Simulation summary

Formula & Symmetry & Theory & Result & observed \\
\hline
C$_{16}$H$_{10}$F$_4$I$_2$N$_6$O$_2$ & P$\bar{1}$, No. 2 & r2SCAN+rVV10 shifted to the HSE06 gap & refractive index extrapolated to infinite wavelength 1.82; high-frequency relative permittivity 3.31; 589 nm refractive index 1.87; long-wavelength Δn 0.408; optical anisotropy Δn (589 nm) 0.457; Abbe's number 21 & - \\
Cs2Pb(OH)6 & R-3 & DFT (r2SCAN) & O 2p orbital occupancy per atom 5.0; oxygen 2p band centre (filled states only, valence band top at zero) -1.79 eV; H 1s orbital occupancy per atom 0.3; hydrogen 1s band centre (filled states only, valence band top at zero) -4.55 eV & - \\
CsAgWS4 & P21/m & r2SCAN+rVV10 & mean Bader atomic volume of cesium 37.0 Å^3; mean Bader atomic volume of silver 21.1 Å^3; mean Bader atomic volume of tungsten 14.6 Å^3; mean Bader atomic volume of sulfur 31.0 Å^3 & - \\
Ta$_2$NbAlB$_8$ & P6/mmm, No. 191 & DFT (r2SCAN) & atomic volume 9.0 Å^3/atom & - \\
Rb$_6$AuBr$_2$Cl$_3$ & C2/m, No. 12 & r2SCAN+rVV10 & electron band mass 0.99 mₑ & - \\
C9H8AgN5O3S2 & P21 & r2SCAN+rVV10 shifted to the HSE06 gap & lowest photon energy with direct absorption coefficient α$_{dir}$ ≥ 1 μm⁻¹ 4.01 eV; theoretical optical absorption onset relative to E$_g$ 0.09 eV; lowest photon energy with direct absorption coefficient α$_{dir}$ ≥ 10 μm⁻¹ 4.45 eV; direct absorption coefficient at 589 nm 0.00 per μm; ideal solar cell efficiency for a 0.5 μm thick absorber with direct absorption only 0.0 % & - \\
C$_{16}$H$_{15}$N$_3$O$_2$S & P$\bar{1}$, No. 2 & r2SCAN+rVV10 & N 2p orbital occupancy per atom 3.5; nitrogen 2p band centre (filled states only, valence band top at zero) -4.35 eV; S 3p orbital occupancy per atom 1.6; sulfur 3p band centre (filled states only, valence band top at zero) -7.64 eV & - \\
Mg$_6$TiO$_8$ & Fm$\bar{3}$m, No. 225 & DFT (r2SCAN) & distance between the nearest titanium and oxygen atoms 1.95 Å; distance between the nearest magnesium and oxygen atoms 2.11 Å & - \\
LaSc2Fe & P4/mmm & DFT (r2SCAN) & bulk resistivity times mean free path along the axis where the product is largest 26.5 ×10⁻¹⁶ Ω m²; transport spin polarization P$_t$ 21 % & - \\
AgAuSn & R$\bar{3}$m, No. 166 & DFT (r2SCAN) & DOS at the Fermi level (SOC included) 0.28 per eV per atom & - \\
Sc5Ag & P4/mmm & DFT (r2SCAN) & atomic volume 23.4 Å^3/atom & - \\
Ag$_3$IF$_3$ & C2/m, No. 12 & DFT (r2SCAN) & bulk resistivity times mean free path along the axis where the product is largest 485 ×10⁻¹⁶ Ω m² & - \\
Sr$_2$Mg$_5$Si$_3$ & P4mm, No. 99 & DFT (r2SCAN) & shear modulus 38.3 GPa; Young modulus 90.7 GPa; Poisson coefficient 0.18; volumetric mass density 2.63 g/cm^3; bulk modulus 47.9 GPa; elastic anisotropy (universal index) 0.03 & - \\
CaPd$_2$Ag$_4$ & I4/mmm, No. 139 & DFT (r2SCAN) & mean net atomic charge of Ca from Bader analysis 1.44 e; mean net atomic charge of Pd from Bader analysis -0.32 e; mean net atomic charge of Ag from Bader analysis -0.20 e & - \\
NaMgNpBr$_6$ & P$\bar{3}$1c, No. 163 & r2SCAN+rVV10 shifted to the HSE06 gap & ordinary refractive index at 589 nm 1.83; refractive index n$_c$ at 589 nm 1.78 & - \\
MgAg$_6$Al & P4/mmm, No. 123 & DFT (r2SCAN) & elastic tensor component C$_{11}$ 157 GPa; elastic tensor component C$_{12}$ 49.4 GPa; elastic tensor component C$_{13}$ 91.1 GPa; elastic tensor component C$_{33}$ 116 GPa; elastic tensor component C$_{44}$ 50.4 GPa; elastic tensor component C$_{66}$ 10.2 GPa & - \\
La$_5$Ag$_4$Sn & P4/mmm, No. 123 & DFT (r2SCAN) & atomic volume 28.3 Å^3/atom & - \\
ZrMn$_2$Al$_{10}$ & Cmcm, No. 63 & DFT (r2SCAN) & theoretical electronic band gap 0.00 eV & - \\
olivine-type Mn$_2$SiS$_4$ & - & DFT (r2SCAN) & shear modulus 31.3 GPa; Young modulus 80.3 GPa; Poisson coefficient 0.28; volumetric mass density 3.21 g/cm^3; bulk modulus 60.5 GPa; elastic anisotropy (universal index) 0.27 & Mn2SiS4 (phase not stated): density = 3.157 g/cm³ (single crystal, orthorhombic, X-ray density) \\
VSe2 & Cmce & r2SCAN+rVV10 & distance between the nearest vanadium and selenium atoms 2.49 Å & - \\
Ta$_3$Mo & P2$_1$/m, No. 11 & DFT (r2SCAN) & real part ε$_1$ of the complex permittivity for 633 nm light -0.30; imaginary permittivity ε″ at 633 nm 19 & - \\
HfTi2PtN & P4/mmm & DFT (r2SCAN) & bare intraband plasma frequency ħω_p 3.45 eV; smallest principal Drude plasma energy ħω_p 3.28 eV; first (lowest) plasmon energy 11.07 eV; solar absorptance α$_s$ (opaque) 47 %; visible light transmittance of a 10 nm film 26 %; energy width ΔE of the hyperbolic window 0.00 eV & - \\
K$_2$AgP & Cmcm, No. 63 & hybrid DFT (HSE06) & theoretical electronic band gap 1.83 eV & - \\
BaCaPd$_2$In$_2$ & P$\bar{3}$m1, No. 164 & DFT (r2SCAN) & mean Bader atomic volume of barium 30.8 Å^3; mean Bader atomic volume of calcium 13.4 Å^3; mean Bader atomic volume of palladium 29.5 Å^3; mean Bader atomic volume of indium 28.0 Å^3 & - \\
CrNiRuAl & F-43m & DFT (r2SCAN) & total magnetic moment per atom 0.75 μB/atom & - \\
MgRh$_6$Bi$_4$ & P$\bar{6}$m2, No. 187 & DFT (r2SCAN) & distance between the nearest rhodium and bismuth atoms 2.63 Å; distance between the nearest magnesium and bismuth atoms 3.22 Å & - \\
TlFe$_2$PdBr$_8$ & Cm, No. 8 & r2SCAN+U+rVV10 & zz component of the Tl electric-field-gradient tensor in its principal axis system -10.5 ×10²¹ V/m²; EFG asymmetry parameter η at the Tl site 0.06 & - \\
Cs$_2$AgSb & Cmcm, No. 63 & r2SCAN+rVV10 & mean Bader atomic volume of cesium 40.7 Å^3; mean Bader atomic volume of silver 33.5 Å^3; mean Bader atomic volume of antimony 48.3 Å^3 & - \\
Zr6Zn23As & Fm-3m & DFT (r2SCAN) & mean Bader atomic volume of zirconium 15.3 Å^3; mean Bader atomic volume of zinc 15.2 Å^3; mean Bader atomic volume of arsenic 23.1 Å^3 & - \\
Ta$_2$RuSi$_2$ & P4/mbm, No. 127 & DFT (r2SCAN) & bulk resistivity times mean free path along the axis where the product is largest 90.2 ×10⁻¹⁶ Ω m² & - \\
ZrFe$_2$B$_2$ & I4/mmm, No. 139 & DFT (r2SCAN) & energy width ΔE of the hyperbolic window 0.00 eV; average interband ε₂ between 800 and 2500 nm 42 & - \\
ScMg$_2$ & P6/mmm, No. 191 & DFT (r2SCAN) & bulk modulus B$_0$ 47 GPa & - \\